With r²SCAN, we obtain for a Ga atom (bonded to 4 O at 1.78 to 1.89 Å) in amorphous InGaZnO4 (cooled at 3 K/ps) (defect-free, quenched sample 8) (remark: such values missed their lab check; a learned potential made the glass) a gallium-71 quadrupolar coupling C_Q of 16.2 MHz and an EFG tensor asymmetry of 0.83.